Computed values

compound, space group, system, theory, net spin moment of the cell [μB], largest spin moment on one atom [μB]
Ge3Si3N8, R3, "O substituting for N (next to 2 Ge and 1 Si), 1 in 16", PBE, 1, 0.743